Calculated properties

compound, space group, functional, result
Ta2VCr3 intermetallic, "R-3m, #166", r2SCAN meta-GGA, volume-normalised absorption cross-section of a small spherical particle in water over 400–700 nm 8.0 μm²/μm³; volume-normalised absorption cross-section of a small spherical particle in water over 700–1350 nm 2.4 μm²/μm³
Cd2Ti3O8, C2/m, r2SCAN meta-GGA, formation enthalpy -2.71 eV per atom
C18H13N3, "P-1, #2", r²SCAN+rVV10 shifted to the HSE06 gap, direct absorption edge (α = 1 μm⁻¹) 2.82 eV; calculated offset of the absorption onset above the band gap 0.02 eV; direct absorption edge (α = 10 μm⁻¹) 2.87 eV; α at 589 nm (direct transitions only) 0.00 per μm; photovoltaic efficiency limit of a 0.5 μm film from direct optical transitions 5.7 %
Rb2LiVO4 (rubidium lithium vanadium oxide), "Cmc21, #36", r2SCAN meta-GGA, Rb 4p orbital occupancy per atom 6.0; centre of gravity of the occupied Rb 4p states with respect to the top of the valence band -8.99 eV; V 3d orbital occupancy per atom 3.0; centre of gravity of the occupied V 3d states with respect to the top of the valence band -2.55 eV; O 2p orbital occupancy per atom 5.0; centre of gravity of the occupied O 2p states with respect to the top of the valence band -1.47 eV